{"formula": "ditantalum silicide", "sg": "I4/mcm", "case": "unsupported 0.39-nm-thick nanosheet with (101) faces, made, 6 atomic layers, both faces Ta-terminated and cut 0.34 Å above the next Si layer, 300 K, current along [010]", "xc": "RPBE on rescaled r²SCAN geometries", "remark": "not checked against measurements", "Sharvin conductance per unit width with EF shifted by -0.2 eV [G₀/nm]": 4.47, "Sharvin conductance per unit width with EF shifted by -0.1 eV [G₀/nm]": 3.91, "Sharvin conductance per unit width with EF shifted by +0.1 eV [G₀/nm]": 3.16, "Sharvin conductance per unit width with EF shifted by +0.2 eV [G₀/nm]": 2.67}
{"formula": "titanium trialuminide", "sg": "I4/mmm", "case": "unsupported 3.21-nm-thick nanosheet with (001) faces, made, D022 structure, 15 atomic layers, both faces Al-terminated, 300 K, current along [010]", "xc": "r2SCAN", "remark": "not checked against measurements", "Sharvin conductance per unit width with EF shifted by -0.2 eV [G₀/nm]": 20.0, "Sharvin conductance per unit width with EF shifted by -0.1 eV [G₀/nm]": 17.6, "Sharvin conductance per unit width with EF shifted by +0.1 eV [G₀/nm]": 15.9, "Sharvin conductance per unit width with EF shifted by +0.2 eV [G₀/nm]": 15.7}
{"formula": "Cu2Al3", "sg": "P-3m1", "case": "free-standing 0.82 nm thick (11-20) film, 4 atomic layers, 300 K, current along [1-100]", "xc": "r2SCAN", "remark": "not checked against measurements", "ballistic conductance divided by width (Gb/W) [G₀/nm]": 5.93, "ballistic conductance normalised to cross-sectional area [×10¹⁵ S/m²]": 0.560, "ballistic conductance per area normalized to the bulk value": 1.00, "CRTA conductivity divided by the bulk value at identical τ": 0.816}
{"formula": "cobalt monosilicide", "sg": "P2_13", "case": "unsupported 0.62-nm-thick nanosheet with (110) faces, made, 12 atomic layers, both faces Si-terminated and cut 0.58 Å above the next Co/Si layer, with 3.7 Cl atoms/nm² adsorbed in an ordered layer on the top face, 300 K, current along [001]", "xc": "RPBE on rescaled r²SCAN geometries", "remark": "not checked against measurements; functionals differ widely on its moments", "ballistic conductance divided by width (Gb/W) [G₀/nm]": 2.51, "ballistic conductance normalised to cross-sectional area [×10¹⁵ S/m²]": 0.309, "ballistic conductance per area normalized to the bulk value": 4.10, "CRTA conductivity divided by the bulk value at identical τ": 4.20, "majority-spin ballistic conductance fraction G_maj/(G_maj + G_min) [%]": 63, "ballistic conductance normalized to the clean-film value in the same crystallographic direction": 0.867}
{"formula": "iridium monosilicide", "sg": "Pnma", "case": "unsupported 1.66-nm-thick nanosheet with (101) faces, made, 24 atomic layers, both faces Ir-terminated and cut 0.21 Å above the next Si layer, 300 K, current along [010]", "xc": "PBEsol + non-self-consistent spin-orbit coupling on rescaled r²SCAN geometries", "remark": "not checked against measurements; functionals differ widely on its moments", "ballistic conductance divided by width (Gb/W) [G₀/nm]": 13.9, "ballistic conductance normalised to cross-sectional area [×10¹⁵ S/m²]": 0.651, "ballistic conductance per area normalized to the bulk value": 0.957, "CRTA conductivity divided by the bulk value at identical τ": 0.689}
{"formula": "Al2Sc", "sg": "Fd-3m", "case": "unsupported 0.36-nm-thick nanosheet with (110) faces, made, 3 atomic layers, both faces Al-terminated, 300 K, current along [1-10]", "xc": "r2SCAN", "remark": "not checked against measurements; magnetic here, unlike the bulk, perhaps spuriously", "Sharvin conductance per unit width with EF shifted by -0.2 eV [G₀/nm]": 4.91, "Sharvin conductance per unit width with EF shifted by -0.1 eV [G₀/nm]": 3.90, "Sharvin conductance per unit width with EF shifted by +0.1 eV [G₀/nm]": 2.33, "Sharvin conductance per unit width with EF shifted by +0.2 eV [G₀/nm]": 1.89}
{"formula": "titanium nitride", "sg": "Fm-3m", "case": "unsupported 5.08-nm-thick nanosheet with (100) faces, made, 24 atomic layers, 300 K, current along [001]", "xc": "r2SCAN", "remark": "not checked against measurements", "Sharvin conductance per unit width with EF shifted by -0.2 eV [G₀/nm]": 67.5, "Sharvin conductance per unit width with EF shifted by -0.1 eV [G₀/nm]": 70.3, "Sharvin conductance per unit width with EF shifted by +0.1 eV [G₀/nm]": 74.4, "Sharvin conductance per unit width with EF shifted by +0.2 eV [G₀/nm]": 76.8}
{"formula": "platinum", "sg": "Fm-3m", "case": "unsupported 1.13-nm-thick nanosheet with (111) faces, made, 5 atomic layers, with 7.5 Cl atoms/nm² adsorbed in an ordered layer on the top face, 300 K, current along [10-1]", "xc": "PBEsol + non-self-consistent spin-orbit coupling", "remark": "not checked against measurements; the adsorbed atoms are so close that they probably repel and overlap", "Sharvin conductance per unit width with EF shifted by -0.2 eV [G₀/nm]": 19.0, "Sharvin conductance per unit width with EF shifted by -0.1 eV [G₀/nm]": 19.5, "Sharvin conductance per unit width with EF shifted by +0.1 eV [G₀/nm]": 15.4, "Sharvin conductance per unit width with EF shifted by +0.2 eV [G₀/nm]": 13.9}
{"formula": "tantalum phosphide", "sg": "I4_1md", "case": "unsupported 1.83-nm-thick nanosheet with (100) faces, made, 11 atomic layers, 300 K, current along [010]", "xc": "PBEsol on rescaled r²SCAN geometries", "remark": "not checked against measurements; functionals differ widely on its moments", "Sharvin conductance per unit width with EF shifted by -0.2 eV [G₀/nm]": 7.14, "Sharvin conductance per unit width with EF shifted by -0.1 eV [G₀/nm]": 5.18, "Sharvin conductance per unit width with EF shifted by +0.1 eV [G₀/nm]": 3.47, "Sharvin conductance per unit width with EF shifted by +0.2 eV [G₀/nm]": 3.60}
{"formula": "Nb3Al", "sg": "Pm-3n", "case": "free-standing 1.76 nm thick (100) film, 13 atomic layers, both faces Al/Nb-terminated, 300 K, current along the more conductive in-plane <100> axis", "xc": "PBEsol + non-self-consistent spin-orbit coupling on rescaled r²SCAN geometries", "remark": "not checked against measurements; functionals differ widely on its moments", "ballistic conductance divided by width (Gb/W) [G₀/nm]": 10.1, "ballistic conductance normalised to cross-sectional area [×10¹⁵ S/m²]": 0.451, "ballistic conductance per area normalized to the bulk value": 0.499, "CRTA conductivity divided by the bulk value at identical τ": 0.307}
{"formula": "zirconium disilicide", "sg": "Cmcm", "case": "unsupported 4.71-nm-thick nanosheet with (010) faces, made, 31 atomic layers, both faces Si-terminated and cut 2.14 Å above the next Zr layer, 300 K, current along [001]", "xc": "RPBE on rescaled r²SCAN geometries", "remark": "not checked against measurements", "ballistic conductance divided by width (Gb/W) [G₀/nm]": 23.0, "ballistic conductance normalised to cross-sectional area [×10¹⁵ S/m²]": 0.376, "ballistic conductance per area normalized to the bulk value": 0.987, "CRTA conductivity divided by the bulk value at identical τ": 0.880}
{"formula": "purple plague", "sg": "Fm-3m", "case": "unsupported 0.35-nm-thick nanosheet with (111) faces, made, 3 atomic layers, both faces Al-terminated and cut 0.87 Å above the next Au layer, 300 K, current along [10-1]", "xc": "PBEsol + non-self-consistent spin-orbit coupling on rescaled r²SCAN geometries", "remark": "not checked against measurements", "Sharvin conductance per unit width with EF shifted by -0.2 eV [G₀/nm]": 4.61, "Sharvin conductance per unit width with EF shifted by -0.1 eV [G₀/nm]": 4.61, "Sharvin conductance per unit width with EF shifted by +0.1 eV [G₀/nm]": 4.51, "Sharvin conductance per unit width with EF shifted by +0.2 eV [G₀/nm]": 4.01}
{"formula": "W", "sg": "Im-3m", "case": "free-standing 4.94 nm thick (110) film, 22 atomic layers, 300 K, current along [1-1-1]", "xc": "PBEsol + non-self-consistent spin-orbit coupling on rescaled r²SCAN geometries", "remark": "not checked against measurements", "ballistic conductance divided by width (Gb/W) [G₀/nm]": 56.9, "ballistic conductance normalised to cross-sectional area [×10¹⁵ S/m²]": 0.897, "ballistic conductance per area normalized to the bulk value": 1.03, "CRTA conductivity divided by the bulk value at identical τ": 0.926}
{"formula": "PdSi", "sg": "Pnma", "case": "free-standing 0.86 nm thick (010) film, 5 atomic layers, 300 K, current along [001]", "xc": "r2SCAN", "remark": "not checked against measurements", "ballistic conductance divided by width (Gb/W) [G₀/nm]": 4.02, "ballistic conductance normalised to cross-sectional area [×10¹⁵ S/m²]": 0.362, "ballistic conductance per area normalized to the bulk value": 0.791, "CRTA conductivity divided by the bulk value at identical τ": 0.409}
{"formula": "titanium disilicide", "sg": "Cmcm", "case": "unsupported 4.28-nm-thick nanosheet with (010) faces, made, 31 atomic layers, both faces Si-terminated and cut 1.99 Å above the next Ti layer, 300 K, current along [001]", "xc": "PBEsol on rescaled r²SCAN geometries", "remark": "not checked against measurements", "Sharvin conductance per unit width with EF shifted by -0.2 eV [G₀/nm]": 23.0, "Sharvin conductance per unit width with EF shifted by -0.1 eV [G₀/nm]": 22.6, "Sharvin conductance per unit width with EF shifted by +0.1 eV [G₀/nm]": 21.8, "Sharvin conductance per unit width with EF shifted by +0.2 eV [G₀/nm]": 21.6}
{"formula": "OsAl", "sg": "Pm-3m", "case": "unsupported 2.33-nm-thick nanosheet with (110) faces, made, 11 atomic layers, 300 K, current along [001]", "xc": "RPBE on rescaled r²SCAN geometries", "remark": "not checked against measurements", "Sharvin conductance per unit width with EF shifted by -0.2 eV [G₀/nm]": 35.0, "Sharvin conductance per unit width with EF shifted by -0.1 eV [G₀/nm]": 34.6, "Sharvin conductance per unit width with EF shifted by +0.1 eV [G₀/nm]": 32.6, "Sharvin conductance per unit width with EF shifted by +0.2 eV [G₀/nm]": 29.9}
{"formula": "ZrN", "sg": "Fm-3m", "case": "free-standing 1.78 nm thick (110) film, 11 atomic layers, 300 K, current along [1-10]", "xc": "PBEsol on rescaled r²SCAN geometries", "remark": "not checked against measurements", "Sharvin conductance per unit width with EF shifted by -0.2 eV [G₀/nm]": 18.2, "Sharvin conductance per unit width with EF shifted by -0.1 eV [G₀/nm]": 18.9, "Sharvin conductance per unit width with EF shifted by +0.1 eV [G₀/nm]": 20.6, "Sharvin conductance per unit width with EF shifted by +0.2 eV [G₀/nm]": 19.1}
{"formula": "Al3Zr", "sg": "I4/mmm", "case": "free-standing 5.38 nm thick (001) film, D023 structure, 37 atomic layers, both faces Al-terminated and cut 2.14 Å above the next Al/Zr layer, 300 K, current along [110]", "xc": "PBEsol + non-self-consistent spin-orbit coupling on rescaled r²SCAN geometries", "remark": "not checked against measurements", "ballistic conductance divided by width (Gb/W) [G₀/nm]": 29.9, "ballistic conductance normalised to cross-sectional area [×10¹⁵ S/m²]": 0.432, "ballistic conductance per area normalized to the bulk value": 0.995, "CRTA conductivity divided by the bulk value at identical τ": 0.931}
{"formula": "nickel", "sg": "Fm-3m", "case": "unsupported 1-nm-thick nanosheet with (111) faces, made, 5 atomic layers, 300 K, current along [1-21]", "xc": "r²SCAN on rescaled PBEsol geometries", "remark": "not checked against measurements", "ballistic conductance divided by width (Gb/W) [G₀/nm]": 18.3, "ballistic conductance normalised to cross-sectional area [×10¹⁵ S/m²]": 1.41, "ballistic conductance per area normalized to the bulk value": 0.843, "CRTA conductivity divided by the bulk value at identical τ": 0.954, "majority-spin ballistic conductance fraction G_maj/(G_maj + G_min) [%]": 38}
{"formula": "Os2Al3", "sg": "I4/mmm", "case": "unsupported 0.66-nm-thick nanosheet with (110) faces, made, 3 atomic layers, 300 K, current along [1-1-1]", "xc": "RPBE on rescaled r²SCAN geometries", "remark": "not checked against measurements", "ballistic conductance divided by width (Gb/W) [G₀/nm]": 5.67, "ballistic conductance normalised to cross-sectional area [×10¹⁵ S/m²]": 0.659, "ballistic conductance per area normalized to the bulk value": 2.20, "CRTA conductivity divided by the bulk value at identical τ": 2.01}
{"formula": "ditantalum nitride", "sg": "P-3m1", "case": "unsupported 1.24-nm-thick nanosheet with (10-10) faces, made, 14 atomic layers, both faces Ta-terminated and cut 0.89 Å above the next Ta layer, 300 K, current along [1-210]", "xc": "r2SCAN", "remark": "not checked against measurements; magnetic here, unlike the bulk, perhaps spuriously; functionals differ widely on its moments", "ballistic conductance divided by width (Gb/W) [G₀/nm]": 8.61, "ballistic conductance normalised to cross-sectional area [×10¹⁵ S/m²]": 0.537, "ballistic conductance per area normalized to the bulk value": 0.764, "CRTA conductivity divided by the bulk value at identical τ": 0.420, "majority-spin ballistic conductance fraction G_maj/(G_maj + G_min) [%]": 43}
{"formula": "NbSi2", "sg": "P6222", "case": "free-standing 1.76 nm thick (0001) film, 8 atomic layers, 300 K, current along [11-20]", "xc": "r2SCAN", "remark": "not checked against measurements", "ballistic conductance divided by width (Gb/W) [G₀/nm]": 9.27, "ballistic conductance normalised to cross-sectional area [×10¹⁵ S/m²]": 0.409, "ballistic conductance per area normalized to the bulk value": 1.14, "CRTA conductivity divided by the bulk value at identical τ": 0.785}
{"formula": "Co", "sg": "P63/mmc", "case": "free-standing 1.19 nm thick (0001) film, 6 atomic layers, with 9.6 H atoms/nm² adsorbed in an ordered layer on the top face, 300 K, current along [1-100]", "xc": "PBEsol", "remark": "not checked against measurements", "Sharvin conductance per unit width with EF shifted by -0.2 eV [G₀/nm]": 15.6, "Sharvin conductance per unit width with EF shifted by -0.1 eV [G₀/nm]": 16.4, "Sharvin conductance per unit width with EF shifted by +0.1 eV [G₀/nm]": 17.7, "Sharvin conductance per unit width with EF shifted by +0.2 eV [G₀/nm]": 18.8}
{"formula": "TaC", "sg": "Fm-3m", "case": "free-standing 1.93 nm thick (111) film, 15 atomic layers, both faces Ta-terminated, 300 K, current along [10-1]", "xc": "r2SCAN", "remark": "not checked against measurements", "ballistic conductance divided by width (Gb/W) [G₀/nm]": 13.3, "ballistic conductance normalised to cross-sectional area [×10¹⁵ S/m²]": 0.534, "ballistic conductance per area normalized to the bulk value": 0.497, "CRTA conductivity divided by the bulk value at identical τ": 0.251}